First-principles data

Within rev-vdW-DF2//r2SCAN+rVV10, the reaction O-H* + HfCp(NMe2)3 → O-Hf(C5H5)(NMe2)2* + HNMe2 (HfCp(NMe2)3 = (cyclopentadienyl)tris(dimethylamido)hafnium) at a full inhibitor layer of 1,2,4-triazole (bound by triazole + OH* → C2H2N3* + H2O; 4.2 per nm²) on amorphous HfO$_{2}$ surface with an OH density of 6.7 nm⁻² (simulation cell cross-section 1.19 nm²) (remark: not checked against measurements; a surface atom is drawn up, over an unknown barrier; from a constrained structure, not a true saddle; one patch of a glass that a learned potential made) is found to have an E$_{TS}$ − E(separated reactants) of 1.63 eV, a ΔE‡ (from the adsorbed state) of 2.43 eV and a ΔE‡ shift of the TS level by the inhibitor (inhibited − uninhibited, best site on each) of 3.03 eV.
The reaction Ru(tmm)(CO)3 → Ru(tmm)(CO)2* + CO* (Ru(tmm)(CO)3 = tricarbonyl(trimethylenemethane)ruthenium) at a full inhibitor layer of phenol (bound by phenol → C6H5O* + ½ H2; 2.5 per nm²) on clean (0001) facet of Ru (simulation cell cross-section 1.57 nm²) was studied in optB88-vdW//r2SCAN+rVV10 (remark: not checked against measurements; the inhibitors move aside, over an unknown barrier; the top may be a constrained point on the way into the layer), where its E$_{TS}$ − E(separated reactants) equals 0.57 eV and its ΔE‡ shift of the TS level by the inhibitor (inhibited − uninhibited, best site on each) equals 3.72 eV.
Within r2SCAN+rVV10, the reaction RuO4 → RuO3* + O* at a full inhibitor layer of butyl(dimethylamino)dimethylsilane (bound by SiMe2(nBu)(NMe2) → SiC8H20N* + ½ H2; 1.3 per nm²) on bare Cu(111) (1.48 nm² cell) (remark: not checked against measurements) is found to have an E$_{TS}$ − E(separated reactants) of -3.01 eV, a ΔE‡ (from the adsorbed state) of 1.07 eV, a ΔE‡ shift of the TS level by the inhibitor (inhibited − uninhibited, best site on each) of -0.20 eV and an energy change of reaction from isolated reactants to adsorbed products of -3.16 eV.
The reaction [C4H7O]* + Mo(PhEt)2 → [C4H7O]Mo(PhEt)* + PhEt (Mo(PhEt)2 = bis(ethylbenzene)molybdenum) at a full inhibitor layer of butanal (bound by butanal → C4H7O* + ½ H2; 5.6 per nm²), less one molecule per cell, on clean (100)-oriented TiN surface (simulation cell cross-section 1.78 nm²) was studied in r2SCAN+rVV10 (remark: not checked against measurements; from a constrained structure, not a true saddle; the true top may be higher), where its E$_{TS}$ − E(separated reactants) equals 0.53 eV.
The reaction [C6H6N]* + Si(OH)(OtBu)3 → OH* + [C6H6N]Si(OtBu)3* (Si(OH)(OtBu)3 = tris(tert-butoxy)(hydroxy)silane) at a full inhibitor layer of aniline (bound by aniline → C6H6N* + ½ H2; 2.7 per nm²) on bare W(110) (1.48 nm² cell) was studied in rev-vdW-DF2//r2SCAN+rVV10 (remark: not checked against measurements; an unconfirmed saddle), where its E$_{TS}$ − E(separated reactants) equals 0.70 eV and its ΔE‡ (from the adsorbed state) equals 1.65 eV.
The reaction O-[C6H11]* + MoCl5 → O-MoCl4* + [C6H11]Cl* at a full inhibitor layer of 3-hexyne (bound by hexyne + H* → C6H11*; 2.8 per nm²), less one molecule per cell, on (0001) surface of wurtzite CoO bearing 5.7 bridging OH groups per square nanometre, representing cobalt native oxide (simulation cell cross-section 1.40 nm²) was studied in HSE06-D3(BJ)//r2SCAN+rVV10 (remark: not checked against measurements; an unconfirmed saddle; its electronic state is in doubt), where its E$_{TS}$ − E(separated reactants) equals 0.58 eV and its ΔE‡ (from the adsorbed state) equals 3.09 eV.
Within ωB97M-V//r2SCAN+rVV10, the reaction O-[C3H9Si]* + AlH3(NMe3) → O-AlH2(NMe3)* + [C3H9Si]H (AlH3(NMe3) = trihydrido(trimethylamine)aluminium) at a full inhibitor layer of (dimethylamino)trimethylsilane (bound by SiMe3(NMe2) + H* → SiC3H9* + C2H7N; 2.8 per nm²) on amorphous SiO2 with 4.1 OH per nm² (1.45 nm² cell) (remark: not checked against measurements; one patch of a glass that a learned potential made; the slab has a lower form) is found to have an E$_{TS}$ − E(separated reactants) of 0.51 eV, a ΔE‡ (from the adsorbed state) of 1.02 eV, an energy change of reaction from isolated reactants to adsorbed products of -0.64 eV and a reaction energy between isolated reactants and isolated products of -0.48 eV.
The reaction [C6H13S]* + MoCl5 → Cl* + [C6H13S]MoCl4* at a full inhibitor layer of hexanethiol (bound by HexSH → C6H13S* + ½ H2; 5.9 per nm²) on bare Mo(110) (1.54 nm² cell) was studied in optB88-vdW//r2SCAN+rVV10 (remark: not checked against measurements; the top may be a constrained point on the way into the layer), where its E$_{TS}$ − E(separated reactants) equals 1.37 eV.
Within HSE06-D3(BJ)//r2SCAN+rVV10, the reaction Ru(tmm)(CO)3 → Ru(tmm)(CO)2* + CO (Ru(tmm)(CO)3 = tricarbonyl(trimethylenemethane)ruthenium) at a full inhibitor layer of (dimethylamino)trimethylsilane (bound by SiMe3(NMe2) + H* → SiC3H9* + C2H7N; 3.3 per nm²), less one molecule per cell, on Si$_{0.5}$Ge$_{0.5}$(100) with Si-OH and Ge-H on every dimer, zigzagging between the two sides of the row (simulation cell cross-section 1.22 nm²) (remark: not checked against measurements; a spectator ligand has slipped on or left its metal; from a constrained structure, not a true saddle; one random arrangement of the alloy; the constraint may raise the top; the true top may be higher) is found to have an E$_{TS}$ − E(separated reactants) of 1.47 eV, a ΔE‡ (from the adsorbed state) of 2.06 eV and a ΔE‡ shift of the TS level by the inhibitor (inhibited − uninhibited, best site on each) of 0.43 eV.
Within optB88-vdW//r2SCAN+rVV10, the reaction Co(C5H5)* + H2 → CoH* + CpH on amorphous Si3N4 with 4.3 NH2 and 4.3 NH per nm², carrying the product of N-H* + CoCp2 → N-Co(C5H5)* + CpH (simulation cell cross-section 1.16 nm²) (remark: not checked against measurements; its edge-sharing tetrahedra may be unusually reactive; one patch of a glass that a learned potential made; the precursor's own reaction is doubtful; the reference surface relaxed to a lower form; the slab has a lower form) is found to have an E$_{TS}$ − E(separated reactants) of 0.40 eV, an energy change of reaction from isolated reactants to adsorbed products of 0.33 eV, a reaction energy between isolated reactants and isolated products of 1.52 eV, a reaction energy between isolated reactants and isolated products, surface annealed of 1.77 eV and an E$_{des}$ of the gaseous product of 1.18 eV.